DFT results

monoclinic Ac2PmRb3Se6 (No. 12) by r2SCAN+rVV10 shifted to the HSE06 gap (remark: 4f levels left out) → threshold energy for direct absorption of 1 per micrometer 3.38 eV, calculated energy difference ΔE (absorption onset minus band gap) 0.30 eV, threshold energy for direct absorption of 10 per micrometer 3.53 eV, direct optical absorption coefficient α at λ = 589 nm 0.00 per μm, theoretical maximum power conversion efficiency of a 0.5 μm thick solar cell from direct absorption 1.7 %
orthorhombic Ta2RaO6 (No. 55) by r2SCAN shifted to the HSE06 gap → threshold energy for direct absorption of 1 per micrometer 5.02 eV, calculated energy difference ΔE (absorption onset minus band gap) 0.71 eV, threshold energy for direct absorption of 10 per micrometer 5.23 eV, direct optical absorption coefficient α at λ = 589 nm 0.00 per μm, theoretical maximum power conversion efficiency of a 0.5 μm thick solar cell from direct absorption 0.0 %
natrochalcite (Cu2NaH3S2O10) by r2SCAN shifted to the HSE06 gap → threshold energy for direct absorption of 1 per micrometer 4.27 eV, calculated energy difference ΔE (absorption onset minus band gap) 0.06 eV, threshold energy for direct absorption of 10 per micrometer 4.69 eV, direct optical absorption coefficient α at λ = 589 nm 0.00 per μm, theoretical maximum power conversion efficiency of a 0.5 μm thick solar cell from direct absorption 0.0 %
hexagonal AlMnGd3S7 (No. 173) by r2SCAN shifted to the HSE06 gap → threshold energy for direct absorption of 1 per micrometer 2.89 eV, calculated energy difference ΔE (absorption onset minus band gap) 0.06 eV, threshold energy for direct absorption of 10 per micrometer 3.20 eV, direct optical absorption coefficient α at λ = 589 nm 0.00 per μm, theoretical maximum power conversion efficiency of a 0.5 μm thick solar cell from direct absorption 5.7 %
triclinic Sb2S6O21 (No. 2) by r2SCAN+rVV10 shifted to the HSE06 gap → threshold energy for direct absorption of 1 per micrometer 6.06 eV, calculated energy difference ΔE (absorption onset minus band gap) 0.08 eV, threshold energy for direct absorption of 10 per micrometer 6.15 eV, direct optical absorption coefficient α at λ = 589 nm 0.00 per μm, theoretical maximum power conversion efficiency of a 0.5 μm thick solar cell from direct absorption 0.0 %
monoclinic magnesium tetrafluoroborate (No. 15) by r2SCAN+rVV10 shifted to the HSE06 gap → threshold energy for direct absorption of 1 per micrometer 10.91 eV, calculated energy difference ΔE (absorption onset minus band gap) 0.27 eV, threshold energy for direct absorption of 10 per micrometer 11.81 eV, direct optical absorption coefficient α at λ = 589 nm 0.00 per μm, theoretical maximum power conversion efficiency of a 0.5 μm thick solar cell from direct absorption 0.0 %
NaTl3Nb4O9(PO4)2 (Ama2) by r2SCAN shifted to the HSE06 gap → threshold energy for direct absorption of 1 per micrometer 3.98 eV, calculated energy difference ΔE (absorption onset minus band gap) 0.25 eV, threshold energy for direct absorption of 10 per micrometer 4.26 eV, direct optical absorption coefficient α at λ = 589 nm 0.00 per μm, theoretical maximum power conversion efficiency of a 0.5 μm thick solar cell from direct absorption 0.1 %
tetragonal BeNa2GeSe4 (No. 82) by r2SCAN shifted to the HSE06 gap → threshold energy for direct absorption of 1 per micrometer 3.09 eV, calculated energy difference ΔE (absorption onset minus band gap) 0.15 eV, threshold energy for direct absorption of 10 per micrometer 3.47 eV, direct optical absorption coefficient α at λ = 589 nm 0.00 per μm, theoretical maximum power conversion efficiency of a 0.5 μm thick solar cell from direct absorption 3.7 %
monoclinic Cu2BaF6 (No. 11) by r2SCAN shifted to the HSE06 gap → threshold energy for direct absorption of 1 per micrometer 4.80 eV, calculated energy difference ΔE (absorption onset minus band gap) 0.03 eV, threshold energy for direct absorption of 10 per micrometer 5.88 eV, direct optical absorption coefficient α at λ = 589 nm 0.00 per μm, theoretical maximum power conversion efficiency of a 0.5 μm thick solar cell from direct absorption 0.0 %
tetragonal C12H28BrN (No. 82) by r2SCAN+rVV10 shifted to the HSE06 gap → threshold energy for direct absorption of 1 per micrometer 5.63 eV, calculated energy difference ΔE (absorption onset minus band gap) 0.10 eV, threshold energy for direct absorption of 10 per micrometer 6.62 eV, direct optical absorption coefficient α at λ = 589 nm 0.00 per μm, theoretical maximum power conversion efficiency of a 0.5 μm thick solar cell from direct absorption 0.0 %
monoclinic SnNa2TeO6 (No. 14) by r2SCAN shifted to the HSE06 gap → threshold energy for direct absorption of 1 per micrometer 3.71 eV, calculated energy difference ΔE (absorption onset minus band gap) 0.71 eV, threshold energy for direct absorption of 10 per micrometer 4.03 eV, direct optical absorption coefficient α at λ = 589 nm 0.00 per μm, theoretical maximum power conversion efficiency of a 0.5 μm thick solar cell from direct absorption 0.7 %
triclinic C11H11NO6 (No. 2) by r2SCAN+rVV10 shifted to the HSE06 gap → threshold energy for direct absorption of 1 per micrometer 4.23 eV, calculated energy difference ΔE (absorption onset minus band gap) 0.10 eV, threshold energy for direct absorption of 10 per micrometer 4.40 eV, direct optical absorption coefficient α at λ = 589 nm 0.00 per μm, theoretical maximum power conversion efficiency of a 0.5 μm thick solar cell from direct absorption 0.0 %
C2H8N2O3 (Pna21) by r2SCAN+rVV10 shifted to the HSE06 gap → threshold energy for direct absorption of 1 per micrometer 5.70 eV, calculated energy difference ΔE (absorption onset minus band gap) 0.05 eV, threshold energy for direct absorption of 10 per micrometer 7.02 eV, direct optical absorption coefficient α at λ = 589 nm 0.00 per μm, theoretical maximum power conversion efficiency of a 0.5 μm thick solar cell from direct absorption 0.0 %
triclinic C16H17NO6 (No. 2) by r2SCAN+rVV10 shifted to the HSE06 gap → threshold energy for direct absorption of 1 per micrometer 3.03 eV, calculated energy difference ΔE (absorption onset minus band gap) 0.06 eV, threshold energy for direct absorption of 10 per micrometer 4.22 eV, direct optical absorption coefficient α at λ = 589 nm 0.00 per μm, theoretical maximum power conversion efficiency of a 0.5 μm thick solar cell from direct absorption 2.2 %
C12H33F12N6NaO12Si2 (P-1) by r2SCAN+rVV10 shifted to the HSE06 gap → threshold energy for direct absorption of 1 per micrometer 7.15 eV, calculated energy difference ΔE (absorption onset minus band gap) 0.91 eV, threshold energy for direct absorption of 10 per micrometer 7.79 eV, direct optical absorption coefficient α at λ = 589 nm 0.00 per μm, theoretical maximum power conversion efficiency of a 0.5 μm thick solar cell from direct absorption 0.0 %
La(SeO3)F (P-1) by r2SCAN shifted to the HSE06 gap → threshold energy for direct absorption of 1 per micrometer 5.88 eV, calculated energy difference ΔE (absorption onset minus band gap) 0.01 eV, threshold energy for direct absorption of 10 per micrometer 6.23 eV, direct optical absorption coefficient α at λ = 589 nm 0.00 per μm, theoretical maximum power conversion efficiency of a 0.5 μm thick solar cell from direct absorption 0.0 %
orthorhombic LiKO (No. 62) by r2SCAN shifted to the HSE06 gap → threshold energy for direct absorption of 1 per micrometer 4.24 eV, calculated energy difference ΔE (absorption onset minus band gap) 0.05 eV, threshold energy for direct absorption of 10 per micrometer 5.29 eV, direct optical absorption coefficient α at λ = 589 nm 0.00 per μm, theoretical maximum power conversion efficiency of a 0.5 μm thick solar cell from direct absorption 0.0 %
monoclinic sodium copper trifluoride (No. 14) by r2SCAN shifted to the HSE06 gap → threshold energy for direct absorption of 1 per micrometer 4.25 eV, calculated energy difference ΔE (absorption onset minus band gap) 0.14 eV, threshold energy for direct absorption of 10 per micrometer 4.68 eV, direct optical absorption coefficient α at λ = 589 nm 0.00 per μm, theoretical maximum power conversion efficiency of a 0.5 μm thick solar cell from direct absorption 0.0 %
MnAsO4 (Cc) by r2SCAN+U shifted to the HSE06 gap → threshold energy for direct absorption of 1 per micrometer 2.92 eV, calculated energy difference ΔE (absorption onset minus band gap) 0.07 eV, threshold energy for direct absorption of 10 per micrometer 3.11 eV, direct optical absorption coefficient α at λ = 589 nm 0.00 per μm, theoretical maximum power conversion efficiency of a 0.5 μm thick solar cell from direct absorption 5.4 %
monoclinic PmSeCl (No. 11) by r2SCAN+rVV10 shifted to the HSE06 gap (remark: 4f levels left out) → threshold energy for direct absorption of 1 per micrometer 3.18 eV, calculated energy difference ΔE (absorption onset minus band gap) 0.19 eV, threshold energy for direct absorption of 10 per micrometer 3.57 eV, direct optical absorption coefficient α at λ = 589 nm 0.00 per μm, theoretical maximum power conversion efficiency of a 0.5 μm thick solar cell from direct absorption 2.7 %
monoclinic Mo2RhCsO8 (No. 12) by r2SCAN shifted to the HSE06 gap → threshold energy for direct absorption of 1 per micrometer 3.17 eV, calculated energy difference ΔE (absorption onset minus band gap) 0.15 eV, threshold energy for direct absorption of 10 per micrometer 3.78 eV, direct optical absorption coefficient α at λ = 589 nm 0.00 per μm, theoretical maximum power conversion efficiency of a 0.5 μm thick solar cell from direct absorption 2.8 %
rhombohedral Be2BO3Cl (No. 167) by r2SCAN shifted to the HSE06 gap → threshold energy for direct absorption of 1 per micrometer 7.52 eV, calculated energy difference ΔE (absorption onset minus band gap) 0.11 eV, threshold energy for direct absorption of 10 per micrometer 8.39 eV, direct optical absorption coefficient α at λ = 589 nm 0.00 per μm, theoretical maximum power conversion efficiency of a 0.5 μm thick solar cell from direct absorption 0.0 %
triclinic Al2Cs4S5 (No. 2) by r2SCAN+rVV10 shifted to the HSE06 gap → threshold energy for direct absorption of 1 per micrometer 4.27 eV, calculated energy difference ΔE (absorption onset minus band gap) 0.17 eV, threshold energy for direct absorption of 10 per micrometer 4.93 eV, direct optical absorption coefficient α at λ = 589 nm 0.00 per μm, theoretical maximum power conversion efficiency of a 0.5 μm thick solar cell from direct absorption 0.0 %
BaYGa3O7 (Cmm2) by r2SCAN shifted to the HSE06 gap → threshold energy for direct absorption of 1 per micrometer 5.08 eV, calculated energy difference ΔE (absorption onset minus band gap) 0.05 eV, threshold energy for direct absorption of 10 per micrometer 5.91 eV, direct optical absorption coefficient α at λ = 589 nm 0.00 per μm, theoretical maximum power conversion efficiency of a 0.5 μm thick solar cell from direct absorption 0.0 %